First-principles data

[r²SCAN+rVV10] Tl3TbBi2Se6 (C2/m) (remark: 4f levels left out): calculated minimum direct band gap = 1.38 eV
[DFT-HSE06] Br5Te2Zr (C2/m): calculated minimum direct band gap = 1.54 eV, bandgap calculated with spin–orbit coupling (SOC) = 1.44 eV, calculated minimum direct band gap with spin-orbit coupling = 1.54 eV